Simulation summary

Ba2Rh5Sn4 intermetallic [Fmmm] / r2SCAN / orbital-resolved DOS at EF for Ba 5d (eV⁻¹ per Ba atom) 0.31 / orbital-resolved DOS at EF for Rh 4d (eV⁻¹ per Rh atom) 0.53 / orbital-resolved DOS at EF for Sn 5s (eV⁻¹ per Sn atom) 0.060 / orbital-resolved DOS at EF for Sn 5p (eV⁻¹ per Sn atom) 0.40
thallium manganese chromium sulfide (Tl3MnCr2S6) [C2/m] / r2SCAN / orbital-resolved DOS at EF for Tl 6s (eV⁻¹ per Tl atom) 0.055 / orbital-resolved DOS at EF for Tl 6p (eV⁻¹ per Tl atom) 0.13 / orbital-resolved DOS at EF for Mn 3d (eV⁻¹ per Mn atom) 0.60 / orbital-resolved DOS at EF for Cr 3d (eV⁻¹ per Cr atom) 0.14 / orbital-resolved DOS at EF for S 3p (eV⁻¹ per S atom) 0.25
Nb3Se4S2 [P3m1] / r2SCAN+rVV10 / orbital-resolved DOS at EF for Nb 4d (eV⁻¹ per Nb atom) 0.83 / orbital-resolved DOS at EF for Se 4p (eV⁻¹ per Se atom) 0.077 / orbital-resolved DOS at EF for S 3p (eV⁻¹ per S atom) 0.17
Y5In2Ga intermetallic [Pbam] / r2SCAN / orbital-resolved DOS at EF for Y 4d (eV⁻¹ per Y atom) 0.79 / orbital-resolved DOS at EF for In 5s (eV⁻¹ per In atom) 0.013 / orbital-resolved DOS at EF for In 5p (eV⁻¹ per In atom) 0.32 / orbital-resolved DOS at EF for Ga 4s (eV⁻¹ per Ga atom) 0.016 / orbital-resolved DOS at EF for Ga 4p (eV⁻¹ per Ga atom) 0.38
NbPt6In intermetallic [P4/mmm] / r2SCAN / orbital-resolved DOS at EF for Nb 4d (eV⁻¹ per Nb atom) 0.084 / orbital-resolved DOS at EF for Pt 5d (eV⁻¹ per Pt atom) 0.16 / orbital-resolved DOS at EF for In 5s (eV⁻¹ per In atom) 0.008 / orbital-resolved DOS at EF for In 5p (eV⁻¹ per In atom) 0.10
SrPt2Be2 [Fddd] / r2SCAN / orbital-resolved DOS at EF for Sr 4d (eV⁻¹ per Sr atom) 0.094 / orbital-resolved DOS at EF for Pt 5d (eV⁻¹ per Pt atom) 0.034
La8CoSn2 intermetallic [C2/m] / r2SCAN / orbital-resolved DOS at EF for La 5d (eV⁻¹ per La atom) 0.79 / orbital-resolved DOS at EF for La 4f (eV⁻¹ per La atom) 0.094 / orbital-resolved DOS at EF for Co 3d (eV⁻¹ per Co atom) 0.52 / orbital-resolved DOS at EF for Sn 5s (eV⁻¹ per Sn atom) 0.020 / orbital-resolved DOS at EF for Sn 5p (eV⁻¹ per Sn atom) 0.16
vanadium molybdenum arsenide (VMoAs4) [Cm] / r2SCAN / orbital-resolved DOS at EF for V 3d (eV⁻¹ per V atom) 0.70 / orbital-resolved DOS at EF for Mo 4d (eV⁻¹ per Mo atom) 0.48 / orbital-resolved DOS at EF for As 4s (eV⁻¹ per As atom) 0.014 / orbital-resolved DOS at EF for As 4p (eV⁻¹ per As atom) 0.086